DFT results

We ran PBEsol on a (100)-oriented orthorhombic In4AlAs2Sb3 surface (space group Imm2) (4.4 Å film) and found that its ionization potential is 4.81 eV.
When the (110) surface of tetragonal lead tin telluride (Pb4SnTe5) (space group I4/mmm) (9.6 Å film) is calculated with r2SCAN+rVV10, the ionization potential is 4.50 eV.